{"formula": "CrMgF₅", "sg": "P2₁/c, No. 14", "xc": "r2SCAN with spin–orbit coupling", "orbital moments (spins along [−0.16 0 1], Cr) [μB]": -0.024, "orbital moments (spins along [1 0 0.29], Cr) [μB]": -0.027}
{"formula": "K₂OsO₆H₆", "sg": "P1̄, No. 2", "xc": "r²SCAN", "net moment [μB per atom]": 0.00}
{"formula": "Au₂AgPtSr₈", "sg": "P2/m, No. 10", "xc": "r²SCAN", "field gradient Vzz (Pt) [×10²¹ V/m²]": -2.33, "field gradient's asymmetry (Pt)": 0.23, "field gradient Vzz (Au) [×10²¹ V/m²]": -2.80, "field gradient's asymmetry (Au)": 0.28}
{"formula": "Ti₃SeCl₇", "sg": "P3, No. 143", "xc": "r2SCAN+U+rVV10", "rms displacement along one axis at 0 K (Ti) [Å]": 0.049, "rms displacement along one axis at 0 K (Se) [Å]": 0.044, "rms displacement along one axis at 0 K (Cl) [Å]": 0.058}
{"formula": "TiNb5Mn6", "sg": "Immm", "xc": "r²SCAN", "energy above hull [meV/atom]": 45}
{"formula": "AgCO₂", "sg": "P2₁/c, No. 14", "xc": "GW (G0W0 from r2SCAN)", "calculated least direct gap [eV]": 5.01, "quasiparticle weight at valence top": 0.76, "quasiparticle weight at conduction bottom": 0.80, "calculated band gap with spin-orbit coupling [eV]": 4.93, "calculated least direct gap with spin-orbit coupling [eV]": 4.99}
{"formula": "ThNF", "sg": "R3̄m, No. 166", "case": "vacancy on the fluorine sublattice (V_F), optimal growth conditions for forming the defect", "xc": "r2SCAN with HSE06 band edges", "formation energy with Fermi level in mid gap [eV]": 0.14}
{"formula": "TcRb₂IBr₅", "sg": "I4mm, No. 107", "xc": "r2SCAN with spin–orbit coupling", "magnetic anisotropy constant [MJ/m³]": -0.35, "magnetic anisotropy energy [meV per magnetic atom]": -0.65}
{"formula": "In₂Se₃", "sg": "P3̄m1, No. 164", "xc": "HSE06 with spin–orbit coupling", "undoped conductivity over relaxation time (a, 300 K) [×10¹⁸ per Ω m s]": 7.3e-05, "undoped conductivity over relaxation time (c, 300 K) [×10¹⁸ per Ω m s]": 8.4e-05}
{"formula": "NpCl2F5", "sg": "P-1", "xc": "r2SCAN+rVV10 shifted to the HSE06 gap", "refractive index at 589 nm (at 20° from b)": 1.67, "refractive index at 589 nm (nearly perpendicular to the ab plane)": 1.70, "refractive index at 589 nm (at 10° from a)": 2.01}
{"formula": "Al₃YC₃", "sg": "P6₃/mmc, No. 194", "case": "valence-band holes", "xc": "HSE06 with spin–orbit coupling", "highest power factor over relaxation time (with a coefficient of at least 100 microvolt per K, 600 K) [×10¹⁰ W/(m K² s)]": 11}
{"formula": "rhombohedral AlLaO₃", "case": "pair made of a calcium-on-lanthanum substitution and a calcium-on-lanthanum substitution (Ca_La–Ca_La)", "xc": "PBE0", "metastable transition level above valence band (-1/-2) [eV]": 0.86}
{"formula": "CoFeHf₂", "sg": "P4/mmm, No. 123", "xc": "r2SCAN with spin–orbit coupling", "orbital moments (spins along c, Hf) [μB]": -0.027, "orbital moments (spins along a, Hf) [μB]": -0.028}
{"formula": "Sr5Si2Sb", "sg": "I4/mcm", "xc": "r²SCAN", "nearest neighbours (Si–Si) [Å]": 2.55, "nearest neighbours (Sr–Si) [Å]": 3.23, "nearest neighbours (Sr–Sb) [Å]": 3.51}
{"formula": "a-Ti₀.₇Si₀.₃O₂/1L-MoS₂ interface", "xc": "r²SCAN", "remark": "a learned potential made the glass; this method failed its lab check", "insulator density [g/cm³]": 2.544, "insulator's optical permittivity": 3.260}
{"formula": "Sr2CoGa6", "sg": "C2/m", "xc": "r²SCAN", "states at Fermi level [per eV per atom]": 0.43, "unenhanced Sommerfeld coefficient [mJ/(mol K²)]": 9.09}
{"formula": "In₀.₁₈₇₅Al₀.₈₁₂₅P₀.₈₁₂₅Sb₀.₁₈₇₅/Al₀.₅In₀.₅P heterojunction, strained to GaP₀.₆₂₅Sb₀.₃₇₅ (001)", "xc": "HSE06 with spin–orbit coupling", "remark": "the electron barrier from the first layer into the second and hole barrier from the first layer into the second missed their lab checks", "electron barrier from the first layer into the second [eV]": 0.186}
{"formula": "Au₂ZrMg", "sg": "P4/mmm, No. 123", "xc": "r²SCAN", "field gradient Vzz (Au) [×10²¹ V/m²]": -6.31, "field gradient's asymmetry (Au)": 0.00, "quadrupole coupling size (Au) [MHz]": 83.5, "highest NQR line (Au) [MHz]": 41.8}
{"formula": "RhF₄", "sg": "P2₁/c, No. 14", "xc": "r2SCAN+rVV10", "rms displacement at 298 K (Rh, a) [Å]": 0.093, "rms displacement at 298 K (Rh, b) [Å]": 0.080, "rms displacement at 298 K (Rh, c) [Å]": 0.071, "rms displacement at 298 K (F, a) [Å]": 0.118, "rms displacement at 298 K (F, b) [Å]": 0.121, "rms displacement at 298 K (F, c) [Å]": 0.116}
{"formula": "Zn₉Au₂Sr", "sg": "I4₁/amd, No. 141", "xc": "r²SCAN", "field gradient Vzz (Au) [×10²¹ V/m²]": 14.2, "field gradient's asymmetry (Au)": 0.24, "quadrupole coupling size (Au) [MHz]": 188, "highest NQR line (Au) [MHz]": 95.1}
{"formula": "LaFeCuC", "sg": "P4/nmm", "xc": "r2SCAN with spin–orbit coupling", "magnetic anisotropy constant [MJ/m³]": 0.23, "magnetic anisotropy energy [meV per magnetic atom]": 0.087}
{"formula": "Ga₄Fe₃Zr₂", "sg": "Fmmm, No. 69", "xc": "r2SCAN with spin–orbit coupling", "orbital moments (spins along c, Zr) [μB]": -0.014, "orbital moments (spins along c, Ga) [μB]": 0.001, "orbital moments (spins along b, Zr) [μB]": -0.020, "orbital moments (spins along b, Ga) [μB]": -0.002}
{"formula": "CoCeH₅", "sg": "Cmcm, No. 63", "xc": "HSE", "calculated band gap [eV]": 1.38}
{"formula": "stannite HgCu₂SiTe₄", "sg": "I4̄2m, No. 121", "xc": "r2SCAN+rVV10", "field gradient Vzz (Hg) [×10²¹ V/m²]": 6.91, "field gradient's asymmetry (Hg)": 0.00}